| compound | system | method | remark | energy relative to the adsorbed state H* [eV] |
|---|---|---|---|---|
| subsurface interstitial H under the Mo(110) surface | the most weakly bound atom of an adsorbed layer of 10.7 H atoms/nm² (6 per cell), with the others left on the surface, most stable site up to 2.15 Å deep | rev-vdW-DF2 | this method missed its lab check on pure metals | 1.05 |